First-principles data

Crystal  Symmetry  Method  Mean atomic volume [Å^3/atom]
ZnTiAg2  Fm-3m, no. 225  PBE  16.6
Ti2HfCN2  P3m1, no. 156  TPSS  10.5